Calculated properties

r2SCAN+rVV10 run on NiMnTe₄ (P2/m) finished: elastic stiffness constant C46 = -6.9 GPa
r²SCAN run on Pd₃Au₂Bi₂ (C2/m) finished: unscreened Drude plasma frequency ħω_p = 5.15 eV, lowest bare plasma energy over all polarisations = 4.00 eV, plasmonic quality factor −ε_1/ε_2 at 633 nm = 0.20, opaque-surface solar absorptance α_sol = 38 %, T_vis of a 10 nm film = 21 %, hyperbolic spectral bandwidth Δ(ħω) = 0.00 eV
r2SCAN+rVV10 run on La₄Ni₄Bi₃Sb₅ (P4̄m2) finished: CIE 1976 lightness = 75, CIE 1976 a* coordinate = -6, color parameter b* = 8, C* (CIELAB color) = 10
r²SCAN run on CaCoPN (P4/nmm) finished: bulk resistivity times mean free path along the axis where the product is largest = 37.7 ×10⁻¹⁶ Ω m²
r²SCAN run on FePd₆Al (Cmmm) finished: Fe 3d electron count per atom (filled states) = 6.3, band center ε_3d − E_F of occupied Fe states = -4.02 eV, Pd 4d electron count per atom (filled states) = 9.3, band center ε_4d − E_F of occupied Pd states = -2.83 eV, Al 3p electron count per atom (filled states) = 2.0, band center ε_3p − E_F of occupied Al states = -3.85 eV
r2SCAN+U run on MgCo2(PO4)2F2 (P-1) finished: formation energy from the elements = -2.3 eV per atom
HSE06 run on RbNiScCl6 (P312) finished: calculated band gap = 4.6 eV
r²SCAN run on V3Sn (Cmcm) finished: formation energy from the elements = -0.1 eV per atom; vs experimental value: V3Sn (cubic, Pm-3n): formation enthalpy -66.9 kJ/mol (298 K)